W2MoHfSi5 in Cm by DFT-r2SCAN => density ρ 9.899 g/cm³, ⟨dNN⟩ 2.589 Å, a 12.49 Å, b-axis length 4.600 Å, lattice parameter c 4.681 Å, angle between the a and c axes of the conventional cell 102.5 °
NdFeNi4 in P-6m2, hexagonal by DFT-PBEsol => density ρ 8.941 g/cm³, ⟨dNN⟩ 2.476 Å, a 4.890 Å, lattice parameter c 3.899 Å, mean distance d_avg of the 18 nearest atoms from the Nd site 3.026 Å
AuAgZn2 in Fm-3m, cubic, +2.4% biaxial strain in the (001) plane by DFT-PBEsol => density ρ 11.83 g/cm³, ⟨dNN⟩ 2.711 Å, shortest Au–neighbor distance in the first coordination shell 2.711 Å, longest Au–neighbour distance in the first coordination sphere 2.711 Å, (001) out-of-plane strain -3.990 %
CsKTeCl6 in F-43m, cubic, +2% uniaxial strain along [110] by DFT-PBE => density ρ 2.861 g/cm³, shortest Cl–neighbor distance in the first coordination shell 2.559 Å, longest Cl–neighbour distance in the first coordination sphere 2.564 Å